According to ωB97X-D3(BJ), gaseous Se(OH)(OMe)⁻ (doublet, anion of: hydroxo(methoxo)selenium) has a shortest center-to-ligand Se-O distance of 1.993 Å, a longest centre–ligand distance r_max(Se–O) of 2.005 Å and an oxygen–selenium–oxygen angle of 161 degrees.

According to ωB97X-D3(BJ), gaseous SeO2F⁺ (singlet, rearranged, cation of: fluorodioxoselenium) has a Se-O distance (min.) of 1.722 Å and a distance between Se and F of 1.660 Å.

At the ωB97X-D3(BJ) level, gaseous SeO2F2⁺ (doublet, cation of: difluorodioxoselenium) shows a shortest center-to-ligand Se-O distance of 1.554 Å, a longest centre–ligand distance r_max(Se–O) of 1.709 Å, a centre-to-ligand Se–F distance of 1.645 Å, a fluorine–selenium–fluorine angle of 98 degrees, a minimum F-Se-O angle of 103 degrees and a ∠(F–Se–O)_max of 118 degrees.